DFT results

formula; space group; theory; magnetic moment per atom [μ_B/atom]
FeCo2PtN (iron cobalt platinum nitride); P4/mmm; r²SCAN; 1.32